First-principles data

Compound; Case; Functional; Remark; Result
gas-phase dissociation Al(nBu)Cl2⁻ → AlCl2 + nBu⁻; -; ωB97M-V//ωB97X-D3(BJ); not checked against measurements; dissociation energy at 0 K 4.23 eV
clean W(110) surface versus an a-SiO2 surface with 4.1 OH groups per nm²; "initial uptake of bis(cyclopentadienyl)dimethylhafnium after the inhibitor butanal (100 Pa; a full layer wherever it stays), precursor at 10 Pa"; transition-state theory on rev-vdW-DF2//r2SCAN+rVV10 (no better than guessing on published processes); "this method missed its lab check on sticking probabilities; first steps on ideal surfaces, not a film's selectivity; one patch of a glass that a learned potential made; the slab has a lower form; this approach missed its lab check on selectivity; uptake on W(110) is rough"; "base-10 logarithm of the uptake rate on W(110) relative to SiO2 at 150 °C -5.9; base-10 logarithm of the uptake rate on W(110) relative to SiO2 at 250 °C -5.8; base-10 logarithm of the uptake rate on W(110) relative to SiO2 at 350 °C -6.3"